First-principles data

We ran r²SCAN+rVV10 on ZrIrBi (F4̄3m, no. 216) and found that its magnetization M is 0.0 μ_B/atom.
When BaCu₂As₄ (I4/mmm, no. 139) (element: Ba) is calculated with r²SCAN, harmonic, the min ω_opt(Γ) (r2SCAN, < 0 if imaginary) is 46 cm-1, the largest vibrational wavenumber at the Brillouin-zone centre (r2SCAN, LO shift omitted) is 262 cm-1, the lowest r2SCAN phonon frequency at zone-boundary points q = G/2 (negative if imaginary) is 20 cm-1, the largest imaginary phonon frequency (r2SCAN, given as negative, 0 if none) is 0 cm-1, the maximum phonon energy ħω_max (r²SCAN) is 262 cm-1 and the mode-averaged phonon frequency ω_avg from the r2SCAN meta-GGA is 130 cm-1.
When YCu2Ge2 (I4/mmm) is calculated with r²SCAN+rVV10, from the Fermi surface, the mean intraband plasma frequency is 4.75 eV.
When monoclinic lithium metatitanate is calculated with HSE06 hybrid DFT, the calculated bandgap is 4.9 eV.
We ran an optimally tuned hybrid (PBE-based) on AsOBr (C2, no. 5) and found that its tuned amount of Fock exchange in the short range is 41.4 % and its second central moment of the Wannier function used in the tuning procedure is 1.70 Å².
When K3Sn2GeSb3 (P3m1) is calculated with r²SCAN+rVV10, averaged at 300 K, the ⟨m_h*⟩ is 0.36 mₑ.
We ran r2SCAN meta-GGA on InZrS₃Cl (P2₁/m, no. 11) and found that its heat of formation is -1.4 eV per atom.
When Cs₂PbSF₂ (Pmn2₁, no. 31) is calculated with r2SCAN meta-GGA, the magnetization M is 0.0 μ_B/atom.